Computed values

formula; space group; case; functional; E_form [eV per atom]; experiment
Li3TlO2; P4/nmm; -; r2SCANh; -1.62; -
KPt2Zn3; P6/mmm; -; DFT (r2SCAN); -0.42; -
LiHB2O4; Pc; -; DFT (r2SCAN); -2.27; -
Ho5In3; I4/mcm; -; DFT (r2SCAN); -0.53; -
Cs3Co2O5; C2/m; -; r2SCAN+U; -1.40; -
NaSm(CO3)2; Pmc21; -; PBE0; -2.21; -
Ni2(AsO4)Cl; I41/amd; -; r2SCAN+U; -1.25; -
Nb2O3; C2/c; -; DFT (r2SCAN); -2.40; -
Ag2Se; P63/m; -; DFT (r2SCAN); -0.06; Ag2Se (P212121): formation enthalpy -0.13 eV/atom (298 K)
LaNF; C2/m; -; r2SCAN+rVV10; -2.77; -
Al3B2P5O20; P21; -; DFT (r2SCAN); -2.69; -
Ba3HgTa2O9; P-3m1; -; r2SCANh; -2.90; -
CoPO4·H2O; P-1; -; r2SCAN+U; -1.67; -
Lu2Bi2Hf3S12; C2/m; -; r2SCAN+rVV10; -1.53; -
CsScCl3; P63/mmc; -; DFT (PBE); -2.03; -
Mg3Au; Pm-3m; -; DFT (r2SCAN); -0.33; -
Rb2Mg(TeO3)2; R-3m; -; r2SCAN+rVV10; -1.78; -
GeICl; P3m1; -; rev-vdW-DF2; -0.62; -
LaGaOS2; Pbcm; -; DFT (r2SCAN); -2.15; -
ZrPS; P4/nmm; -; DFT (r2SCAN); -1.41; -
Li7Sn; Im-3m; -; DFT (r2SCAN); -0.16; -
BaLaV2O6; P4/mmm; -; DFT (r2SCAN); -3.15; -
C2HO2NS2; P21/c; -; r2SCAN+D4; -0.48; -
SiH3(NH2); Cmc21; -; r2SCAN+D4; -0.20; -
CuGaGe2N4; I-4; -; r2SCANh; -0.21; -
LaNi2H7; Amm2; -; DFT (PBEsol); -0.39; -
KNaO; C2/m; -; DFT (r2SCAN); -1.20; -
Mn2FeO6; P-421m; -; r2SCAN+U; -1.64; -
Li2AlCrO4; Pc; -; r2SCAN+U; -2.68; -
LiMg3MoO5; P2; -; r2SCAN+U; -2.60; -
C4O2N4S2; Pnnm; -; r2SCAN+D4; 0.03; -
Cs3Ag4Te6; P4/mmm; spin polarization neglected; r2SCAN+rVV10; -0.57; -